Q: What does PBEsol ΔSCF on r2SCAN+rVV10 geometries give for an F atom (in F5Ta; bonded to Ta, and to Si of the surface) of reacted TaF5 (turned into ClF5Ta (with Cl from the slab, on Si)) on silicon (100) surface in the 2×1 reconstruction with one chlorine atom bonded to each dimer atom (surface coverage 0.85 nm⁻²) (remark: its lab check passed, but had no case like this; other products may be lower)?
A: The core-level F 1s binding energy (from the vacuum level of the adsorbate-free surface, calibrated to one measured line) is 692.00 eV.

Q: What does HSE06 ΔSCF on r2SCAN+rVV10 geometries give for a surface F atom (bonded to Hf of the adsorbate; accepting an H bond from N; 0.8 Å above the adsorbate-free surface's top heavy atom) beside reacted HfCl4 (turned into Cl4FHf (with F from the slab, on F and Ga)) on GaN(10-10), with one F on each top Ga and one H on each top N (surface coverage 1.01 nm⁻²) (remark: its lab check passed, but had no case like this; other products may be lower)?
A: The core-level F 1s binding energy (from the vacuum level of the adsorbate-free surface, calibrated to one measured line) is 690.42 eV.

Q: What does PBEsol ΔSCF on r2SCAN+rVV10 geometries give for an F atom (bonded to Hf; one of 2 alike) of intact adsorbed HfF4 on bare Co(0001) surface (surface coverage 1.19 nm⁻²) (remark: its lab check passed, but had no case like this)?
A: The core-level F 1s binding energy (from the Fermi level, calibrated to one measured line) is 684.51 eV.

Q: What does PBEsol ΔSCF on r2SCAN+rVV10 geometries give for an F atom (in F3Si; bonded to Si, and to Si of the surface) of reacted SiF4 (split into F3Si (on N and Si) and F (on Si)) on bare (0001) face of beta-Si3N4 (surface coverage 0.67 nm⁻²) (remark: its lab check passed, but had no case like this; the surface is metastable, as it has a lower form; other products may be lower)?
A: The core-level F 1s binding energy (from the vacuum level of the adsorbate-free surface, calibrated to one measured line) is 694.61 eV.

Q: What does PBEsol ΔSCF on r2SCAN+rVV10 geometries give for an F atom (in C4F3; bonded to C; F-C 1.34 Å; one of 2 alike) of reacted hexafluorobutadiene (split into 3 × F (on Al) and C4F3 (on Al and N)) on bare AlN (10-10) substrate (surface coverage 1.08 nm⁻²) (remark: its lab check passed, but had no case like this; other products may be lower)?
A: The core-level F 1s binding energy (from the vacuum level of the adsorbate-free surface, calibrated to one measured line) is 691.14 eV.

Q: What does PBEsol ΔSCF on r2SCAN+rVV10 geometries give for an F atom (in ClFH; bonded to Cl) of reacted ClF3 (split into ClF (on H) and 2 × F (on Ge)) on germanium (100) surface in the 2×1 reconstruction with one hydrogen atom bonded to each dimer atom (surface coverage 0.78 nm⁻²) (remark: other products may be lower; less sure, as electrons probably drifted into a level that the hole pulls down)?
A: The core-level F 1s binding energy (from the vacuum level of the adsorbate-free surface, calibrated to one measured line) is 686.91 eV.

Task: estimate the r2SCAN ΔSCF on r2SCAN+rVV10 geometries result for an F atom (bonded to 2 Hf of the surface; one of 2 alike) of reacted XeF2 (split into Xe (on Hf) and 2 × F (on Hf)) on clean monoclinic HfO2(001) surface (surface coverage 0.95 nm⁻²) (remark: its lab check passed, but had no case like this; the surface is metastable, as it has a lower form; other products may be lower).
Answer: core-level F 1s binding energy (from the vacuum level of the adsorbate-free surface, calibrated to one measured line) 690.35 eV

Q: What does PBEsol ΔSCF on r2SCAN+rVV10 geometries give for an F atom (bonded to 2 Ti of the surface) of reacted MoF6 (split into F4MoO (with O from the slab, on O and Ti) and 2 × F (on Ti)) on pristine rutile TiO2(110) (surface coverage 0.87 nm⁻²) (remark: its lab check passed, but had no case like this; other products may be lower)?
A: The core-level F 1s binding energy (from the vacuum level of the adsorbate-free surface, calibrated to one measured line) is 690.40 eV.

Q: What does r2SCAN ΔSCF on HSE06 geometries give for an added F atom (bonded to 1 Si at 1.65 Å; 0.6 Å into the Si from the interface) at an N vacancy with added 2 F (charge +1; 0.2 Å into the Si from the interface) in a stack of Si3N4 on (001)-oriented Si (remark: atoms' shifts narrowly missed their lab check; one small model of the interface)?
A: The core-level F 1s binding energy (from the valence band maximum of Si, calibrated to one measured line) is 685.96 eV.

Q: What does PBEsol ΔSCF on r2SCAN+rVV10 geometries give for an F atom (bonded to W; F-W 1.84 Å; one of 2 alike) of intact adsorbed WF6 on bare Al(111) (coverage 0.91 per nm²) (remark: its lab check passed, but had no case like this; partly dissociated, with a bond stretched by over 18%; at best metastable, as a reacted form is lower)?
A: The core-level F 1s binding energy (from the Fermi level, calibrated to one measured line) is 684.69 eV.

Q: What does PBEsol ΔSCF on r2SCAN+rVV10 geometries give for an F atom (bonded to C; F-C 1.35 Å) of intact adsorbed hexafluorobutadiene on a-Al2O3 (7.2 F/nm²) (surface coverage 0.90 nm⁻²) (remark: its lab check passed, but had no case like this; one small patch, and a learned potential made the glass; the surface is metastable, as it has a lower form)?
A: The core-level F 1s binding energy (from the vacuum level of the adsorbate-free surface, calibrated to one measured line) is 693.81 eV.

Task: estimate the HSE06 ΔSCF result for an added F atom (bonded to 1 Al at 1.91 Å and 1 Hf at 2.12 Å with an angle of 139°; 0.1 Å into the amorphous Al2O3 from the interface) at an O vacancy with added F (charge +1; 0.1 Å into the amorphous Al2O3 from the interface) in a stack of amorphous HfO2 on amorphous Al2O3 (remark: atoms' shifts narrowly missed their lab check; one small model of the interface; includes a wider rearrangement of the stack; atoms move off their sites).
Answer: core-level F 1s binding energy (on a scale that puts the mean O 1s line of the amorphous Al2O3 at 531 eV, calibrated to one measured line of each element) 685.17 eV

Q: What does r2SCAN ΔSCF on r2SCAN+rVV10 geometries give for an F atom (in F4W; bonded to W) of the adsorbed product of the step O-H* + O-WF5* → (O)2WF4* + HF (earlier: WF6 binds at O-H and loses F as HF) on amorphous InGaZnO4 surface at a coverage of 6.9 OH per nm² (surface coverage 0.86 nm⁻²) (remark: its lab check passed, but had no case like this; one small patch, and a learned potential made the glass; the surface is metastable, as it has a lower form; the product may have lower forms; less sure, as electrons probably drifted into a level that the hole pulls down)?
A: The core-level F 1s binding energy (from the vacuum level of the adsorbate-free surface, calibrated to one measured line) is 690.57 eV.

Q: What does r2SCAN ΔSCF on r2SCAN+rVV10 geometries give for an F atom (bonded to Mo; accepting an H bond from O; one of 4 alike) of intact adsorbed MoF6 on hydroxylated hexagonal La2O3(0001), with 10.0 OH per nm² (coverage 0.83 per nm²) (remark: its lab check passed, but had no case like this; one of several forms of this termination; the surface is metastable, as it has a lower form; a bond of the surface opens; a little less sure, as it converged slowly)?
A: The core-level F 1s binding energy (from the vacuum level of the adsorbate-free surface, calibrated to one measured line) is 688.51 eV.

Task: estimate the HSE06 ΔSCF on r2SCAN+rVV10 geometries result for an F atom (bonded to Mo, and to Mg of the surface; one of 4 alike) of intact adsorbed MoF6 on bare MgO (100) substrate (surface coverage 0.71 nm⁻²) (remark: its lab check passed, but had no case like this; a bond of the surface opens; less sure, as electrons probably drifted into a level that the hole pulls down).
Answer: core-level F 1s binding energy (from the vacuum level of the adsorbate-free surface, calibrated to one measured line) 690.03 eV

Task: estimate the PBEsol ΔSCF on r2SCAN+rVV10 geometries result for an F atom (bonded to B, and to W of the surface; one of 3 alike) of intact adsorbed BF3 on bare W(110) surface (surface coverage 0.88 nm⁻²) (remark: its lab check passed, but had no case like this).
Answer: core-level F 1s binding energy (from the Fermi level, calibrated to one measured line) 686.12 eV

Task: estimate the RPBE ΔSCF on r2SCAN+rVV10 geometries result for an F atom (bonded to Si; one of 3 alike) of intact adsorbed SiF3 on bare Cu(111) surface (surface coverage 1.14 nm⁻²) (remark: its lab check passed, but had no case like this).
Answer: core-level F 1s binding energy (from the Fermi level, calibrated to one measured line) 685.47 eV

Task: estimate the PBEsol ΔSCF on HSE06 geometries result for an added F atom (bonded to 1 Al at 1.80 Å and 1 In at 2.12 Å with an angle of 128°; 0.8 Å into the amorphous In3GaZn2O8 from the interface) at an O vacancy with added 2 F (charge 0; 0.7 Å into the amorphous In3GaZn2O8 from the interface) in a stack of Al2O3 on In3GaZn2O8 (both amorphous) (remark: atoms' shifts narrowly missed their lab check; one small model of the interface).
Answer: core-level F 1s binding energy (from the valence band maximum of amorphous In3GaZn2O8, calibrated to one measured line) 683.77 eV

Task: estimate the PBEsol ΔSCF on HSE06 geometries result for an added F atom (bonded to 1 Si at 1.60 Å; 0.3 Å into the amorphous Si4O5N2 from the interface) at a Si dangling bond (backed by three Si, a model of the Pb1 centre) with added F (charge 0; 0.4 Å into the Si from the interface) in a stack of Si4O5N2 on (001)-oriented Si (remark: atoms' shifts narrowly missed their lab check; one small model of the interface).
Answer: core-level F 1s binding energy (from the valence band maximum of Si, calibrated to one measured line) 685.23 eV

Q: What does HSE06 ΔSCF on r2SCAN+rVV10 geometries give for a surface F atom (bonded to Mo of the adsorbate; 0.9 Å above the adsorbate-free surface's top heavy atom) beside reacted MoO2Cl2 (turned into Cl2FMoO2 (with F from the slab, on F and Sn)) on rutile SnO2 (110) surface after fluorination (4.7 × 10¹⁴ terminal and 4.7 × 10¹⁴ bridging F atoms/cm²) (surface coverage 0.78 nm⁻²) (remark: its lab check passed, but had no case like this; other products may be lower)?
A: The core-level F 1s binding energy (from the vacuum level of the adsorbate-free surface, calibrated to one measured line) is 690.69 eV.

Q: What does HSE06 ΔSCF on r2SCAN+rVV10 geometries give for an F atom (in F3Si; bonded to Si; one of 3 alike) of reacted SiF4 (split into F3Si (on Ge) and F (on Si)) on bare Si0.5Ge0.5(100) in the p(2×2) buckled-dimer reconstruction (surface coverage 0.82 nm⁻²) (remark: its lab check passed, but had no case like this; one random arrangement of the alloy; other products may be lower)?
A: The core-level F 1s binding energy (from the vacuum level of the adsorbate-free surface, calibrated to one measured line) is 691.62 eV.

Task: estimate the LAK ΔSCF on r2SCAN geometries result for an added F atom (bonded to 2 Hf at 2.04 to 2.23 Å and 1 Ti at 2.25 Å; 2.1 Å into the amorphous HfO2 from the electrode's outer plane) at F on O's site (2.1 Å into the amorphous HfO2 from the electrode's outer plane) in a stack of HfO2/SiO2 (both amorphous) between (001)-oriented TiN electrodes with O added at an areal density of 1.7 nm⁻² (remark: atoms' shifts narrowly missed their lab check; one small model of the interface; the stack has a lower, rebuilt form; the oxide's binding energies are probably too high).
Answer: core-level F 1s binding energy (from the Fermi level, calibrated to one measured line) 687.32 eV

Task: estimate the PBEsol ΔSCF on r2SCAN+rVV10 geometries result for an F atom (in F5W; bonded to W; F-W 1.86 Å) of reacted WF6 (split into F5W (on Ga and O) and F (on Ga)) on bare (010) face of beta-Ga2O3 (surface coverage 0.73 nm⁻²) (remark: its lab check passed, but had no case like this; the surface is metastable, as it has a lower form; other products may be lower; less sure, as electrons probably drifted into a level that the hole pulls down).
Answer: core-level F 1s binding energy (from the vacuum level of the adsorbate-free surface, calibrated to one measured line) 690.65 eV

Task: estimate the PBEsol ΔSCF on r2SCAN+rVV10 geometries result for an F atom (in F4HO2W; bonded to W; accepting 2 H bonds from O; one of 4 alike) of the adsorbed product of the step O-WF5* + H2O2 → O-WF4(OOH)* + HF (earlier: WF6 binds at O-H and loses F as HF) on OH-terminated α-cristobalite SiO2(101) bearing 4.9 single Si–OH groups per square nanometer (surface coverage 0.61 nm⁻²) (remark: its lab check passed, but had no case like this; the product may have lower forms).
Answer: core-level F 1s binding energy (from the vacuum level of the adsorbate-free surface, calibrated to one measured line) 691.31 eV

Task: estimate the r2SCAN ΔSCF on r2SCAN+rVV10 geometries result for an F atom (in F4W; bonded to W, and to Zr of the surface; F-W 2.18 Å, F-surface Zr 2.10 Å) of the adsorbed product of the step WF5* → WF4* + F* (earlier: WF6 dissociates at its bond to F) on clean monoclinic ZrO2(-111) surface (surface coverage 0.75 nm⁻²) (remark: its lab check passed, but had no case like this; the product may have lower forms).
Answer: core-level F 1s binding energy (from the vacuum level of the adsorbate-free surface, calibrated to one measured line) 689.78 eV

Task: estimate the r2SCAN ΔSCF on r2SCAN+rVV10 geometries result for an F atom (bonded to Ga of the surface) of the adsorbed product of the step WF6 → WF5* + F* on bare GaAs (110) substrate (surface coverage 0.74 nm⁻²) (remark: its lab check passed, but had no case like this; the product may have lower forms; less sure, as electrons probably drifted into a level that the hole pulls down).
Answer: core-level F 1s binding energy (from the vacuum level of the adsorbate-free surface, calibrated to one measured line) 688.13 eV

Task: estimate the RPBE ΔSCF on r2SCAN+rVV10 geometries result for an F atom (bonded to C, and to Ru of the surface) of intact adsorbed CF2 on Ru(0001) with one hcp-bound O atom per four top-layer Ru atoms (2×2 periodicity) (surface coverage 0.99 nm⁻²) (remark: its lab check passed, but had no case like this; at best metastable, as a reacted form is lower).
Answer: core-level F 1s binding energy (from the Fermi level, calibrated to one measured line) 685.39 eV

Q: What does RPBE ΔSCF on r2SCAN+rVV10 geometries give for an F atom (bonded to Ta of the surface) of reacted CH3F (split into CH3 (on Ta) and F (on Ta)) on clean, distorted cubic TaN(100) surface (surface coverage 0.65 nm⁻²) (remark: its lab check passed, but had no case like this; the thin slab distorts; the surface is metastable, as it has a lower form; the slab is probably too thin, so it may be 0.4 eV off; other products may be lower)?
A: The core-level F 1s binding energy (from the Fermi level, calibrated to one measured line) is 684.27 eV.